Calculated properties

r2SCAN gives Ca₈Ni₂Ag (space group P-1, triclinic) an average Bader charge of Ca of 0.99 e, an average Bader charge of Ni of -2.67 e and an average Bader charge of Ag of -2.60 e. r2SCAN predicts that LaCu₉Ag₂ (space group R-3m, rhombohedral) has a real dielectric function ε1(633 nm) of -9.4 and an absorptive part ε2 of the complex permittivity for 633 nm light of 14. r2SCAN gives LaPd₂Al (space group Pnma, orthorhombic) a volume per atom of 20.0 Å³/atom. r2SCAN gives Ca2PtGa6 (space group P-3m1) a worst-axis ρ0λ of 16.2 ×10⁻¹⁶ Ω m².